Cd6MnO8 in Fm-3m, no. 225 was studied in DFT (r2SCAN), where its highest spin moment of any atom equals 3.000 μB.

rutile-type MnF2 (+3.6% (001) biaxial strain) was studied in LDA+U (remark: not the ground state), where its highest spin moment of any atom equals 4.682 μB, its strain energy Es equals 12.04 meV/atom and its average in-plane stress (tensile positive) equals 4.639 GPa. In the lab, unstrained MnF2 (rutile, P42/mnm) shows an ordered moment of 5 μB (for Mn).

VSnS4 in P-3m1 was studied in PBE+D3(BJ), where its highest spin moment of any atom equals 1.112 μB.

Within PBE+U, NaBaFeF6 in P-31c, no. 163 is found to have a highest spin moment of any atom of 4.430 μB.

Within HSE03, Cr3SnO8 in C2/m, no. 12 is found to have a highest spin moment of any atom of 2.217 μB.

Within DFT (PBEsol), a sheet of CrGaS2Cl2 (in the unit cell of CrGaS2Br2) is found to have a highest spin moment of any atom of 2.691 μB.

Eu2Ru3Ge2Si3 in Ibam, no. 72 was studied in PBE+U, where its highest spin moment of any atom equals 6.660 μB.

ZrCrFe in Amm2, no. 38 was studied in DFT (PBE), where its highest spin moment of any atom equals 1.500 μB.